First-principles data

A surface O atom (bonded to Ga, and to Ti of the adsorbate; 0.5 Å below the adsorbate-free surface's top heavy atom) beside the adsorbed product of the step O-H* + TiCl4 → O-TiCl3* + HCl on a-InGaZnO₄ functionalized with OH at 6.9 groups/nm² (surface coverage 0.86 nm⁻²) was studied in r²SCAN+rVV10 (remark: one small patch, and a learned potential made the glass; the surface is metastable, as it has a lower form; the product may have lower forms), where its oxygen–gallium bond length equals 1.87 Å and its O–Ti bond length to the adsorbate equals 1.72 Å. An ordered monolayer of the thiol C7H8S (R-SH → RS* + H*, R = benzyl, H* on a surface anion) on bare Cu2O(111) (4.84 molecules per nm², 3 per cell) was studied in optB88-vdW on rev-vdW-DF2 geometries (remark: not checked against measurements; a non-stoichiometric surface may be more stable; the molecules pull a cation off the surface, and may etch it), where its reaction energy per molecule relative to the uncoated surface and gas-phase molecules (negative = favorable) equals -2.20 eV. HfCl4 adsorbed on a full inhibitor layer of 1-hexene (bound by BuCHCH2 → C6H11* + ½ H2; 3.4 per nm²), less one molecule per cell, on bare W(110) (1.48 nm² cell) was studied in transition-state theory on r²SCAN+rVV10 (remark: not checked against measurements; it binds more strongly between the inhibitors; rates may be too high at low temperature; with estimated vibrations), where its Arrhenius activation energy for molecular desorption (250 °C) equals 0.53 eV, its log10 of the pre-exponential for desorption of the adsorbed molecule without reaction, in s⁻¹, at 250 °C equals 16.5, its log10 k_des (k_des in s⁻¹) for desorption of the intact molecule at 150 °C equals 10.1, its log10 k_des (k_des in s⁻¹) for desorption of the intact molecule at 250 °C equals 11.3 and its log10 k_des (k_des in s⁻¹) for desorption of the intact molecule at 350 °C equals 12.1. A C atom (in C4H11O3Si; bonded to 2 H, O and C; one of 2 alike) of the adsorbed product of the step O-Si(OEt)3* + H2O → O-Si(OH)(OEt)2* + EtOH (earlier: Si(OEt)4 binds at O-H and loses OEt as EtOH) on amorphous SiO2 with 4.1 OH per nm² (coverage 0.69 per nm²) was studied in HSE06 ΔSCF on r²SCAN+rVV10 geometries (remark: its lab check passed, but had no case like this; one small patch, and a learned potential made the glass; the surface is metastable, as it has a lower form; the product may have lower forms), where its C 1s binding energy (referenced to the vacuum level of the adsorbate-free surface, calibrated to one measured line) equals 292.19 eV. A Cl atom (in CH3AlCl; bonded to Al, and to Rh of the surface) of reacted AlMe2Cl (split into CH3AlCl (on Rh) and CH3 (on Rh)) on clean Rh(111) (surface coverage 1.01 nm⁻²) was studied in r²SCAN on r²SCAN+rVV10 geometries (remark: other products may be lower), where its ground-state q_Bader(Cl) equals -0.69 e, its Bader charge on Cl in the core-hole state, including the charge of the hole equals -0.09 e and its ΔN_Bader of the adsorbate (core-hole state minus ground state, overestimates charge transfer) equals 0.53. polar orthorhombic (Pca21) HfO2 ((001) film at +1% biaxial strain, lowest unconstrained path found for polarization reversal in 32 formula units) was studied in DFT-PBEsol (remark: not checked against measurements), where its switching barrier Eb equals 36.7 meV per formula unit. A Ga atom (bonded to 5 O; 3.47 Å from the defect) at an O vacancy holding two H (charge 0; as two H on metals; the missing O was bonded to 1 In and 2 Ga; nearest metals Ga at 1.9 Å, In at 2.4 Å, In at 3.1 Å, Ga at 3.3 Å and Ga at 3.4 Å) in amorphous In-Ga oxide (In:Ga = 1:2) was studied in DFT (r2SCAN) (remark: such values missed their lab check; a learned potential made the glass; includes a lasting rearrangement of the glass; the sign means little, as η is near 1), where its ⁷¹Ga QCC (C_Q) equals 10.8 MHz and its ηQ equals 0.99. Within hybrid DFT (HSE06), interstitial Mo inside the layer in free-standing monolayer MoS2 (2H) under 4% biaxial tension is found to have a q at EF = E_VBM + Eg/2 of 0.00 e, a highest accessible stable charge state q of 1 e and a minimum stable charge state of 0.00 e. Within DFT-PBEsol, the V(Al)–Si(Al) complex in corundum (alumina) (at the global minimum of its migration energy profile) (remark: not checked against measurements) is found to have a lowest principal value of the force dipole tensor at defect charge q = -2, Fermi level at the top of the valence band (positive when it dilates the crystal) of -0.5 eV, an elastic dipole P_mid (intermediate eigenvalue, positive for outward expansion of the crystal), charge -2, EF = VBM of 5.1 eV and a P_max(q = -2, EF = E_VBM), largest eigenvalue of the elastic dipole tensor (positive = expansion) of 6.4 eV. Within DFT (r2SCAN), the V(Si)–B(Si) complex in diamond cubic silicon (lowest-energy structure taken separately for each charge) is found to have a lowest principal value of the force dipole tensor at defect charge q = +1, Fermi level at the top of the valence band (positive when it dilates the crystal) of -14.6 eV, an elastic dipole P_mid (intermediate eigenvalue, positive for outward expansion of the crystal), charge +1, EF = VBM of -14.6 eV and a P_max(q = +1, EF = E_VBM), largest eigenvalue of the elastic dipole tensor (positive = expansion) of -1.4 eV. Within HSE06-D3//r²SCAN+rVV10, SiMe4 adsorbed on bare Si0.5Ge0.5(100), with buckled dimers (p(2×2)) (undissociated, 0.82 molecules/nm²) (remark: the same calculation in r2SCAN+rVV10 missed its lab check; one random arrangement of the alloy) is found to have an adsorption energy, negative when adsorption is favourable of -0.67 eV. chlorine adatom on a clean nickel (111) surface (coverage of 1.20 nm⁻²) was studied in RPBE, where its d_min(Cl_ads-Ni_surf) equals 2.32 Å. the surface reaction CH₂N(ads) → HCN(ads) + H(ads) on C49-TiSi₂(021) with Si termination (lattice parameters a < c < b) was studied in harmonic transition-state theory on rev-vdW-DF2 (remark: this method missed its lab check on barriers), where its log10 of the rate constant of the forward reaction in s⁻¹ at 200 °C equals 5.4, its log10 of the rate constant of the forward reaction in s⁻¹ at 300 °C equals 6.7, its log10 of the rate constant of the forward reaction in s⁻¹ at 400 °C equals 7.7 and its log10 of the backward rate constant in site⁻¹ s⁻¹ at 300 °C and unit coverages equals 7.5. The Ru vacancy at the prismatic ⟨a⟩ edge dislocation in ruthenium [#194] (b = 1/3⟨11-20⟩, ξ ∥ [0001], gliding on (11̄00), periodic images of the defect 8.5 Å apart along the line) was studied in r²SCAN on PBEsol geometries (remark: this method missed its lab check in other metals), where its binding energy to the dislocation (positive = attractive) equals 1.98 eV. An O atom (bonded to 2 Ga and 1 Zn; 2.97 Å from the defect) at an O vacancy (charge 0; the missing O was bonded to 2 Ga and 1 Zn; nearest metals Zn at 1.6 Å, Ga at 1.6 Å, Ga at 2.7 Å, Zn at 3.7 Å and Ga at 3.7 Å) in amorphous gallium-zinc oxide (1:1 Ga:Zn) was studied in DFT (r2SCAN) (remark: such values missed their lab check; a learned potential made the glass), where its ¹⁷O quadrupole coupling constant (C_Q) equals 6.46 MHz and its ηQ equals 0.37. Within B2GP-PLYP-D3(BJ)//ωB97X-D3(BJ), dissociative electron attachment to gas-phase TaH₂Cl yielding H⁻ and TaHCl (remark: not checked against measurements; a ground state's spin is unsure) is found to have a minimum energy thermochemically required for the reaction at 0 K of 2.68 eV. A full inhibitor layer of pyrrole (bound by pyrrole → C4H4N* + H*, opening a bond of the surface) on a-Si₃N₄ with an areal density of 4.3 per nm² for NH₂ and 4.3 per nm² for NH (1.16 nm² slab cell, inhibitor loading 1.7 molecules/nm²) was studied in r²SCAN+rVV10 (remark: one more molecule would fit; one patch of a glass that a learned potential made; sensitive to the site; the slab has a lower form; this layer may not form), where its widest opening diameter with the most weakly bound molecule removed equals 8.5 Å, its covered area fraction (van der Waals spheres) equals 0.40, its largest pinhole diameter equals 6.9 Å and its mean molecular height above the surface, measured to the topmost atom equals 3.8 Å. ZrPdSb [Pnma] (r2SCAN structure, axes b < a < c) was studied in LAK, where its (ρ₀λ)_a, constant mean free path equals 21.0 ×10⁻¹⁶ Ω m², its b-axis ρ₀λ figure of merit in the constant-mean-free-path approximation equals 36.6 ×10⁻¹⁶ Ω m², its ρλ along the c axis at constant λ equals 29.3 ×10⁻¹⁶ Ω m² and its constant-mean-free-path ρλ (harmonic mean over the three principal axes) equals 27.5 ×10⁻¹⁶ Ω m². P(C) in 4H-silicon carbide (4H polytype, quasicubic carbon site, +1 charge state) was studied in r²SCAN + T-matrix (remark: not checked against measurements; the defect's scattering is probably a little low; a weak resonance can come from the cell's size), where its phonon frequency at the scattering resonance equals 7.4 THz. The Hᵢ–N(As) complex in ZB gallium arsenide (charge +1, atom: Ga with 1 N at 2.07 Å and 3 As at 2.44 to 2.51 Å, 2.1 Å from the defect) was studied in DFT (r2SCAN), where its Ga Bader charge q (ground state) equals 0.87 e and its Ga Bader charge variation ΔQ with respect to the perfect lattice equals 0.20 e. Within transition-state theory on r²SCAN+rVV10, the reaction [C2H5O]* + Ru(tmm)(CO)3 → [C2H5O]Ru(tmm)(CO)2* + CO (Ru(tmm)(CO)3 = tricarbonyl(trimethylenemethane)ruthenium) at a full inhibitor layer of ethanol (bound by EtOH → C2H5O* + ½ H2; 5.9 per nm²), less one molecule per cell, on clean Mo(110) (surface cell area 1.54 nm², p = 10 Pa) (remark: not checked against measurements; a lower path may exist; from a constrained structure, not a true saddle; the reference layer relaxed to a lower form; the top may be a constrained point on the way into the layer; with estimated vibrations) is found to have a log10(A / s⁻¹) for the reaction from the adsorbed state at 250 °C of 13.5 and a log10 of the forward rate constant from the adsorbed state (s⁻¹) at 250 °C of 3.9. Within ωB97M-V//ωB97X-D3(BJ), the gas-phase dissociative ionization e⁻ + NbH5 → NbH4 + H⁺ + 2 e⁻ (remark: not checked against measurements) is found to have a minimum energy thermochemically required for the reaction at 0 K of 15.77 eV. Within DFT (r2SCAN), V_O near the interfaces of a Hf₀.₅Zr₀.₅O₂/SiO₂ bilayer on Si(001) (4.7 Å into the amorphous Hf0.5Zr0.5O2 from interface 3, the second interface of SiO2 with Hf0.5Zr0.5O2, at a site bonded to 2 Hf + 1 Zr) (remark: one site in one model; includes a wider rearrangement of the stack; not converged with the cell's size; a lower structure may be missing; the same calculation in HSE06 missed its lab check) is found to have a U_eff (q = +1) of -0.88 eV. An O atom (neighbours In at 2.14 Å (which has 4 O), In at 2.28 Å (6 O), In at 2.32 Å (5 O), In at 2.32 Å (6 O); 2.75 Å from the defect) at an O vacancy (charge +1; the missing O was bonded to 2 In and 2 Zn; nearest metals Zn at 2.0 Å, In at 2.1 Å, In at 2.3 Å, Zn at 2.5 Å and In at 3.2 Å) in amorphous InGaZnO_x (In/Ga/Zn molar ratio 1/1/2) was studied in LAK on r²SCAN geometries (remark: not checked against measurements; a learned potential made the glass; this form is never the stable one in HSE06), where its Fermi contact coupling A_iso of ¹⁷O equals -57.8 MHz, its ¹⁷O hyperfine principal value (smallest in magnitude) equals -49.7 MHz, its principal ¹⁷O hyperfine coupling constant of intermediate magnitude equals -49.8 MHz and its largest-magnitude principal value of the ¹⁷O hyperfine tensor equals -73.9 MHz.